Ni7H8 (#225) was studied in DFT (r2SCAN), where its magnetic moment equals 0.00 μB per atom.

Sr4As2Te (I-42d) was studied in r2SCAN+rVV10, where its magnetic moment equals 0.00 μB per atom.

Si3O3N2 (#36) was studied in DFT (r2SCAN), where its magnetic moment equals 0.00 μB per atom.

Within r2SCAN+U+rVV10, CuVMoO6 (C2/m) is found to have a magnetic moment of 0.00 μB per atom.

Within DFT (r2SCAN), CuSi (#71) is found to have a magnetic moment of 0.00 μB per atom.

Within DFT (r2SCAN), AlZr3Si5 (#63) is found to have a magnetic moment of 0.00 μB per atom.

Within DFT (r2SCAN), NaRbCsPO4 (#198) is found to have a magnetic moment of 0.00 μB per atom.

BaAu2SnSe4 (Pban) was studied in DFT (r2SCAN), where its magnetic moment equals 0.00 μB per atom.